Compound, System, Functional, Remark, ¹⁷O C_Q [MHz]
a-InGaO (In:Ga = 3:1), "O atom (bonded to 2 In and 1 Ga; 3.13 Å from the defect) at interstitial H (charge -1; as H on metal; nearest metals In at 1.8 Å, In at 2.0 Å, Ga at 2.8 Å, In at 3.0 Å and Ga at 3.1 Å)", HSE06 on r2SCAN geometries, such values missed their lab check; a learned potential made the glass; usually not the lowest form at this charge, 5.87